Computed values

1. polar orthorhombic (Pca21) HfO2 with Sn on 6.25% of the cation sites, (001) film at -2% biaxial strain, one quasi-random Hf30Sn2O64 cell, uniform polarization reversal through the tetragonal structure: GGA-PBEsol (remark: not checked against measurements) energy barrier for polarization reversal 79.3 meV per formula unit, energy of the polarization-reversed state with respect to the starting state, for a fixed dopant arrangement 0.6 meV per formula unit, ½ΔP on switching, c-axis component 59.3 μC/cm²